Relaxed structures from a DFT study of one Zn atom on free-standing monolayer 1H-WSe2 with O in place of one Se of the upper face

They can include metastable forms and reference structures, such as a clean host or a free molecule. Learned potentials proposed many of the starting structures, and made any amorphous part.

A slab (OSe53W27Zn), relaxed in r2SCAN+rVV10:
82
Lattice="14.8463 8.5715 0 -14.8463 8.5715 0 0 0 17" pbc="T T F"
Zn -11.589 6.69 5.379
Se -0.042 0.024 8.023
Se -1.702 2.871 8.235
Se 1.619 2.871 8.234
Se -11.59 8.615 8.23
Se 11.509 8.609 8.235
Se -1.677 14.304 8.234
Se 1.589 14.3 8.23
Se -4.996 2.884 8.274
Se 4.916 2.884 8.274
Se -9.929 5.732 8.259
Se -6.638 5.74 8.288
Se -3.341 5.733 8.283
Se -0.04 5.741 8.265
Se 3.26 5.732 8.284
Se 6.558 5.739 8.29
Se 9.854 5.735 8.265
Se -8.289 8.599 8.28
Se -4.988 8.595 8.295
Se -1.692 8.593 8.29
Se 1.611 8.592 8.289
Se 4.908 8.593 8.295
Se 8.211 8.597 8.284
Se -0.04 11.443 8.274
Se 3.255 11.449 8.28
Se 6.556 11.449 8.288
Se -6.636 11.451 8.289
Se -3.335 11.453 8.284
W -1.589 0.917 9.833
W 1.506 0.917 9.832
W -0.041 15.379 9.832
W -3.332 3.81 9.933
W -0.041 3.809 9.901
W 3.25 3.809 9.932
W -11.608 6.701 9.889
W -8.299 6.694 9.944
W -1.686 6.678 9.946
W 1.606 6.677 9.946
W 8.219 6.692 9.946
W 11.527 6.702 9.901
W -9.959 9.55 9.932
W 9.88 9.55 9.933
W -4.98 12.413 9.946
W -1.674 12.423 9.932
W 1.596 12.42 9.932
W 4.899 12.411 9.944
W -6.638 3.832 9.95
W 6.557 3.832 9.952
W -4.986 6.685 9.956
W 4.906 6.684 9.957
W -6.644 9.547 9.956
W -0.04 9.547 9.952
W 6.564 9.546 9.956
W -3.336 9.552 9.957
W 3.256 9.551 9.956
O -0.041 0.023 10.865
Se -1.648 2.789 11.556
Se 1.567 2.788 11.555
Se -4.974 2.871 11.607
Se 4.893 2.869 11.607
Se -6.648 5.739 11.615
Se -3.328 5.71 11.611
Se -0.04 5.696 11.597
Se 3.247 5.709 11.61
Se 6.566 5.738 11.616
Se -9.977 5.759 11.591
Se 9.893 5.758 11.597
Se -11.687 8.599 11.55
Se -8.317 8.597 11.609
Se -4.989 8.594 11.62
Se -1.687 8.586 11.616
Se 1.607 8.586 11.616
Se 4.908 8.594 11.621
Se 8.237 8.598 11.611
Se 11.606 8.603 11.556
Se -6.633 11.458 11.616
Se -3.321 11.475 11.61
Se -0.039 11.47 11.607
Se 3.242 11.474 11.609
Se 6.552 11.458 11.615
Se -1.631 14.392 11.555
Se 1.555 14.392 11.55

A slab (OSe53W27Zn), relaxed in r2SCAN+rVV10:
82
Lattice="14.8463 8.5715 0 -14.8463 8.5715 0 0 0 17" pbc="T T F"
Zn -1.905 1.098 5.333
Se -14.84 8.568 8.063
Se 1.664 2.848 8.279
Se -4.955 2.86 8.318
Se -1.658 2.853 8.277
Se -9.893 5.711 8.311
Se -6.597 5.716 8.335
Se -3.3 5.71 8.329
Se 0.002 5.718 8.311
Se 3.303 5.709 8.33
Se 6.6 5.715 8.337
Se -11.548 8.585 8.28
Se -8.249 8.574 8.33
Se -4.948 8.571 8.342
Se -1.65 8.569 8.336
Se 1.653 8.569 8.336
Se 4.95 8.57 8.342
Se 8.251 8.573 8.329
Se 11.546 8.58 8.278
Se -9.889 11.432 8.321
Se -6.595 11.426 8.336
Se -3.294 11.428 8.33
Se 0.001 11.42 8.32
Se 3.296 11.428 8.329
Se 6.598 11.426 8.335
Se -4.951 14.281 8.311
Se -1.634 14.278 8.279
Se 1.637 14.28 8.28
W -1.548 0.893 9.867
W 1.549 0.893 9.878
W 0.004 3.785 9.948
W -11.566 6.678 9.946
W -3.277 15.247 9.947
W 0.001 15.355 9.877
W -6.596 3.808 9.997
W -3.29 3.786 9.978
W 3.293 3.787 9.979
W -8.259 6.668 9.992
W -4.945 6.66 10.002
W -1.645 6.654 9.992
W 1.648 6.654 9.993
W 4.947 6.661 10.003
W 8.262 6.668 9.992
W -9.92 9.527 9.979
W -6.603 9.523 10.003
W -3.295 9.528 10.003
W 0.001 9.524 9.998
W 3.298 9.528 10.003
W 6.606 9.523 10.002
W 9.922 9.527 9.978
W -8.248 12.379 9.999
W -4.939 12.388 9.993
W -1.633 12.398 9.978
W 1.636 12.398 9.978
W 4.942 12.389 9.992
O -0.002 0.001 10.907
Se -1.606 2.762 11.597
Se 1.608 2.765 11.601
Se -9.932 5.734 11.642
Se 0.002 5.672 11.643
Se -11.647 8.579 11.601
Se 11.651 8.581 11.597
Se -4.912 14.305 11.643
Se -1.59 14.367 11.601
Se 1.592 14.367 11.6
Se -4.931 2.846 11.652
Se -6.605 5.714 11.662
Se -3.286 5.685 11.656
Se 3.289 5.686 11.657
Se 6.608 5.715 11.663
Se -8.276 8.574 11.657
Se -4.947 8.57 11.667
Se -1.645 8.562 11.662
Se 1.648 8.563 11.663
Se 4.95 8.571 11.667
Se 8.28 8.575 11.656
Se -9.913 11.418 11.654
Se -6.592 11.433 11.663
Se 0.002 11.446 11.653
Se 6.595 11.434 11.662
Se -3.28 11.451 11.657
Se 3.283 11.452 11.656

A slab (OSe53W27Zn), relaxed in r2SCAN+rVV10:
82
Lattice="14.8463 8.5715 0 -14.8463 8.5715 0 0 0 17" pbc="T T F"
Zn -0.002 14.937 5.331
Se -0.001 0.006 8.065
Se -1.662 2.848 8.283
Se 1.66 2.848 8.283
Se -4.957 2.861 8.323
Se 4.954 2.861 8.323
Se -9.894 5.713 8.313
Se -6.599 5.716 8.338
Se -3.302 5.71 8.332
Se -0.001 5.718 8.313
Se 3.3 5.71 8.332
Se 6.597 5.716 8.338
Se 9.891 5.713 8.313
Se -11.55 8.587 8.281
Se -8.252 8.575 8.332
Se -4.95 8.571 8.343
Se -1.653 8.569 8.337
Se 1.651 8.569 8.337
Se 4.948 8.571 8.344
Se 8.249 8.575 8.332
Se 11.547 8.587 8.281
Se -6.598 11.427 8.338
Se -3.297 11.429 8.33
Se -0.001 11.42 8.318
Se 3.295 11.429 8.33
Se 6.596 11.427 8.338
Se -1.643 14.279 8.279
Se 1.641 14.279 8.278
W 1.547 0.893 9.88
W -0.001 3.786 9.949
W -11.567 6.68 9.949
W 11.565 6.68 9.949
W 13.297 9.464 9.88
W -0.001 15.354 9.869
W -6.598 3.809 10
W -3.292 3.787 9.981
W 3.29 3.787 9.981
W 6.596 3.809 10
W -8.26 6.669 9.994
W -4.947 6.661 10.005
W -1.647 6.655 9.994
W 1.645 6.655 9.994
W 4.944 6.662 10.005
W 8.258 6.669 9.995
W -9.922 9.528 9.981
W -6.605 9.524 10.005
W -3.297 9.529 10.004
W -0.001 9.525 9.998
W 3.295 9.529 10.004
W 6.603 9.524 10.005
W 9.919 9.528 9.981
W -4.941 12.39 9.994
W -1.635 12.399 9.978
W 1.633 12.398 9.978
W 4.939 12.39 9.993
O -0.001 17.139 10.909
Se -1.608 2.765 11.603
Se 1.606 2.765 11.603
Se -9.935 5.735 11.644
Se -0.001 5.673 11.645
Se 9.932 5.735 11.645
Se -11.649 8.58 11.603
Se 11.646 8.58 11.603
Se -1.59 14.369 11.599
Se 1.588 14.369 11.598
Se -4.934 2.848 11.656
Se 4.931 2.847 11.656
Se -6.607 5.716 11.665
Se -3.289 5.687 11.659
Se 3.286 5.687 11.659
Se 6.605 5.716 11.665
Se -8.278 8.575 11.659
Se -4.949 8.572 11.669
Se -1.648 8.564 11.663
Se 1.645 8.564 11.663
Se 4.947 8.572 11.669
Se 8.276 8.575 11.659
Se -6.594 11.435 11.664
Se -0.001 11.448 11.653
Se 6.591 11.435 11.664
Se -3.281 11.452 11.657
Se 3.279 11.453 11.657

A slab (OSe53W27Zn), relaxed in r2SCAN+rVV10:
82
Lattice="14.8463 8.5715 0 -14.8463 8.5715 0 0 0 17" pbc="T T F"
Zn -0.001 3.777 5.378
Se -0.001 17.117 8.025
Se -1.668 2.82 8.232
Se 1.666 2.82 8.232
Se -11.551 8.561 8.236
Se 11.549 8.561 8.236
Se -1.637 14.257 8.236
Se 1.635 14.257 8.236
Se -6.601 5.694 8.291
Se -3.304 5.688 8.282
Se -0.001 5.701 8.261
Se 3.302 5.688 8.282
Se 6.598 5.694 8.291
Se -4.951 8.549 8.296
Se -1.654 8.547 8.29
Se 1.651 8.547 8.29
Se 4.949 8.549 8.296
Se -8.253 8.552 8.285
Se 8.25 8.552 8.285
Se -9.891 11.409 8.275
Se -6.597 11.404 8.291
Se -3.296 11.406 8.285
Se -0.001 11.398 8.275
Se 3.294 11.406 8.285
Se 6.595 11.404 8.291
Se 9.889 11.409 8.275
Se -4.953 14.26 8.267
Se 4.951 14.26 8.267
W -13.3 9.44 9.834
W 13.298 9.44 9.834
W -0.001 15.331 9.834
W -3.293 3.766 9.933
W -0.001 3.762 9.89
W 3.291 3.766 9.933
W -8.261 6.646 9.948
W -1.649 6.631 9.946
W 1.647 6.631 9.946
W 8.259 6.646 9.948
W -9.923 9.505 9.934
W 9.921 9.505 9.934
W -4.942 12.366 9.948
W -1.636 12.375 9.934
W 1.633 12.375 9.934
W 4.939 12.366 9.948
W -3.28 15.226 9.902
W 3.277 15.226 9.902
W -4.948 6.639 9.957
W 4.946 6.639 9.957
W -6.606 9.501 9.958
W -3.298 9.506 9.957
W -0.001 9.501 9.952
W 3.296 9.506 9.957
W 6.604 9.501 9.958
W -8.25 12.357 9.953
W 8.248 12.357 9.953
O -0.001 17.119 10.866
Se -1.605 2.745 11.552
Se 1.603 2.745 11.552
Se -0.001 5.646 11.592
Se -6.608 5.693 11.618
Se -3.289 5.664 11.611
Se 3.286 5.664 11.611
Se 6.606 5.693 11.618
Se -4.95 8.548 11.622
Se -1.648 8.539 11.616
Se 1.646 8.539 11.616
Se 4.948 8.548 11.622
Se -11.649 8.557 11.557
Se -8.279 8.552 11.612
Se 8.277 8.552 11.612
Se 11.647 8.557 11.557
Se -9.916 11.397 11.608
Se -6.594 11.412 11.618
Se -3.282 11.428 11.612
Se -0.001 11.423 11.608
Se 3.28 11.428 11.612
Se 6.592 11.412 11.618
Se 9.913 11.397 11.608
Se -4.914 14.283 11.599
Se -1.593 14.344 11.557
Se 1.591 14.344 11.557
Se 4.912 14.283 11.599

A slab (OSe53W27Zn), relaxed in r2SCAN+rVV10:
82
Lattice="14.8463 8.5715 0 -14.8463 8.5715 0 0 0 17" pbc="T T F"
Se -0.001 0.005 5.868
Se -4.957 2.867 6.109
Se -1.661 2.854 6.071
Se 1.659 2.854 6.071
Se 4.955 2.867 6.11
Se -9.897 5.719 6.103
Se -6.6 5.722 6.126
Se -3.302 5.716 6.12
Se -0.001 5.721 6.104
Se 3.3 5.715 6.12
Se 6.598 5.722 6.126
Se 9.895 5.719 6.103
Se -11.55 8.591 6.07
Se -8.251 8.581 6.12
Se -4.95 8.577 6.131
Se -1.652 8.574 6.126
Se 1.651 8.574 6.126
Se 4.948 8.577 6.131
Se 8.25 8.581 6.12
Se 11.548 8.591 6.07
Se -6.596 11.433 6.126
Se -3.296 11.434 6.119
Se -0.001 11.426 6.109
Se 3.294 11.434 6.119
Se 6.595 11.433 6.126
Se -1.638 14.286 6.07
Se 1.637 14.286 6.069
W -1.554 0.902 7.667
W 1.553 0.902 7.667
W -0.001 3.789 7.742
W -11.571 6.686 7.74
W 11.569 6.685 7.74
W -0.001 15.354 7.667
W -6.599 3.815 7.787
W -3.292 3.792 7.767
W 3.291 3.792 7.767
W 6.597 3.814 7.788
W -8.261 6.675 7.782
W -4.947 6.667 7.792
W -1.647 6.66 7.783
W 1.646 6.66 7.783
W 4.945 6.667 7.793
W 8.259 6.675 7.783
W -9.922 9.534 7.767
W -6.605 9.53 7.792
W -3.297 9.534 7.792
W -0.001 9.53 7.787
W 3.295 9.534 7.792
W 6.603 9.53 7.792
W 9.92 9.534 7.767
W -4.941 12.395 7.782
W -1.634 12.405 7.766
W 1.633 12.404 7.766
W 4.939 12.396 7.782
O 0 0.004 8.714
Se -1.609 2.77 9.398
Se 1.607 2.771 9.398
Se -4.934 2.854 9.443
Se 4.933 2.853 9.443
Se -9.934 5.74 9.433
Se -3.289 5.691 9.446
Se -0.001 5.679 9.435
Se 3.287 5.691 9.447
Se 9.933 5.74 9.434
Se -11.649 8.586 9.397
Se -8.279 8.582 9.446
Se 8.277 8.582 9.446
Se 11.647 8.586 9.397
Se -3.281 11.458 9.446
Se -0.001 11.452 9.442
Se 3.279 11.458 9.446
Se -1.591 14.374 9.396
Se 1.59 14.374 9.397
Se -6.608 5.722 9.452
Se 6.606 5.721 9.452
Se -4.95 8.577 9.457
Se -1.648 8.569 9.452
Se 1.646 8.569 9.452
Se 4.948 8.577 9.457
Se -6.593 11.441 9.452
Se 6.591 11.441 9.452
Zn 0 17.138 11.132

A slab (OSe53W27Zn), relaxed in r2SCAN+rVV10:
82
Lattice="14.8463 8.5715 0 -14.8463 8.5715 0 0 0 17" pbc="T T F"
Se -14.535 8.464 6.607
Se 7.97 8.424 6.838
Se -11.34 8.508 6.816
Se 1.73 2.833 6.877
Se -1.67 2.97 6.898
Se 6.508 5.626 6.938
Se -6.521 5.671 6.944
Se 0.004 5.741 6.931
Se 3.267 5.684 6.942
Se -3.274 5.897 6.859
Se -8.149 8.531 6.919
Se 4.849 8.522 6.949
Se 11.255 8.452 6.862
Se 1.62 8.579 6.942
Se -9.867 11.38 6.924
Se -6.589 11.409 6.942
Se 3.319 11.399 6.93
Se 6.625 11.375 6.942
Se 0.001 11.478 6.941
Se 1.754 14.218 6.854
Se 5.053 14.223 6.905
Se -1.6 14.407 6.947
Se 9.809 5.671 6.959
Se -4.907 8.621 6.956
Se -1.624 8.647 6.951
Se 9.98 11.337 7.018
Se -3.268 11.49 6.956
Zn -0.652 1.086 8.501
W -11.451 6.633 8.529
W -12.975 9.403 8.455
W 0.22 15.311 8.491
W 0.088 3.814 8.569
W 3.316 3.752 8.586
W -3.211 4.154 8.604
W -8.17 6.632 8.591
W 4.89 6.61 8.619
W 8.097 6.602 8.618
W -4.903 6.707 8.617
W -1.642 6.739 8.614
W 1.631 6.669 8.61
W 11.462 6.658 8.599
W 9.473 9.209 8.608
W -9.81 9.458 8.577
W -6.567 9.523 8.616
W 3.252 9.512 8.615
W 6.495 9.458 8.616
W -3.264 9.587 8.625
W 0.013 9.578 8.617
W 11.783 10.176 8.588
W -8.259 12.32 8.613
W 4.983 12.338 8.593
W 8.275 12.335 8.608
W -4.962 12.365 8.62
W 1.689 12.39 8.587
W -1.617 12.479 8.606
O -14.403 8.397 9.558
Se 1.684 2.711 10.203
Se -9.843 5.685 10.236
Se -11.456 8.502 10.231
Se 9.988 11.338 10.191
Se 1.735 14.315 10.226
Se -1.528 14.496 10.19
Se -1.627 2.912 10.253
Se 3.253 5.649 10.273
Se 6.506 5.619 10.299
Se -6.543 5.674 10.269
Se 0.007 5.7 10.265
Se 9.825 5.683 10.267
Se -8.192 8.526 10.273
Se 4.847 8.525 10.288
Se 11.283 8.462 10.328
Se -4.916 8.617 10.286
Se -1.618 8.641 10.29
Se 1.621 8.573 10.289
Se -9.897 11.353 10.261
Se -6.598 11.407 10.293
Se 3.311 11.431 10.27
Se 6.613 11.393 10.271
Se -3.255 11.507 10.283
Se 0.017 11.506 10.269
Se -3.268 5.88 10.368
Se 7.98 8.431 10.393
